{"formula": "monoclinic IrFeSb₅Te", "sg": "C2/m, #12", "xc": "DFT-r2SCAN", "bulk modulus [GPa]": 96}
{"formula": "orthorhombic SnZnP₂", "sg": "Pna2₁, #33", "case": "(120) facet", "xc": "DFT-r2SCAN", "surface energy [J/m²]": 0.7}
{"formula": "triclinic Sr₃BaSb₄Se₈F₄", "sg": "P1, #1", "xc": "r2SCAN+rVV10", "volume [Å³ per atom]": 26}
{"formula": "monoclinic BeB₂S₄", "sg": "Pc, #7", "xc": "DFT-r2SCAN", "lattice thermal conductivity along a at 300 K by the Boltzmann equation in r2SCAN [W/(m K)]": 37.74, "lattice thermal conductivity along b at 300 K by the Boltzmann equation in r2SCAN [W/(m K)]": 42.50, "lattice thermal conductivity along c at 300 K by the Boltzmann equation in r2SCAN [W/(m K)]": 49.17, "free path beyond which half of the heat is carried at 300 K by the Boltzmann equation in r2SCAN [nm]": 177.0, "mean lattice thermal conductivity with one isotope of each element at 300 K by the Boltzmann equation in r2SCAN [W/(m K)]": 44.54, "share of the heat-carrying phonons' scattering that is by four-phonon collisions at 300 K by the Boltzmann equation in r2SCAN [%]": 2.2}
{"formula": "tetragonal Bi₂Zn", "sg": "P4₁2₁2, #92", "xc": "DFT-HSE06", "theoretical least direct gap [eV]": 0.54}
{"formula": "monoclinic HfNiNa₂O₄", "sg": "P2/m, #10", "xc": "DFT-r2SCAN", "shear modulus [GPa]": 73, "Young's modulus [GPa]": 180}
{"formula": "trigonal BeB₂₃As₂₃Te", "sg": "P3m1, #156", "xc": "r2SCAN+rVV10", "formation energy [eV per atom]": -0.1}
{"formula": "monoclinic K₂Se₅", "sg": "C2/m, #12", "case": "gap: HSE06, wavelength: 589, thickness: 100", "xc": "r2SCAN with independent particles and HSE06's gap, at long wavelengths", "long-wave refractive index by independent particles": 3.08, "long-wave birefringence by independent particles": 0.453}